DFT results

Calculations on HTB-FeF₃ with r2SCAN+U yield a root-mean-square displacement of Fe along one axis at 298 K of 0.081 Å and a root-mean-square displacement of F along one axis at 298 K of 0.119 Å.